Crystal & System & Theory & Remark & Core-level C 1s binding-energy shift (relative to C bonded to H, 2 C and Zr in gaseous ZrCp(NMe2)3) [eV] & Initial-state part of the C 1s shift (relative to C bonded to H, 2 C and Zr in gaseous ZrCp(NMe2)3) [eV] & Final-state (screening) part of the C 1s shift (relative to C bonded to H, 2 C and Zr in gaseous ZrCp(NMe2)3) [eV] \\
\hline
α-cristobalite SiO$_{2}$(101) surface with 4.9 single silanol groups per nm² & C atom (in C9H17N2O3Zr; bonded to H, 2 C and Zr; one of 5 alike) of the adsorbed product of the step O-Zr(C5H5)(NMe2)2* + O3 → O-Zr(C5H5)(NMe2)(NMeCH2-OOOH)* (earlier: ZrCp(NMe2)3 binds at O-H and loses NMe2 as HNMe2), adsorption density 0.61 nm⁻² & r2SCAN ΔSCF on r2SCAN+rVV10 geometries & not checked against measurements; the product may have lower forms & 0.64 & 1.11 & -0.47 \\